Simulation summary

formula; symmetry; case; method; unit cell dimension a [Å]; length of lattice vector b [Å]; unit cell dimension c [Å]; average of the 6 shortest interatomic distances from the doping site [Å]; relative change in mean atomic volume [%]
triclinic Ge2BiSb3Te8; #1; Sn atom occupying a Sb lattice site (Sn_Sb) (next to 3 Sb and 3 Te), 1 out of 6; GGA-PBEsol; 4.227; 7.333; 13.52; 3.098; 0.418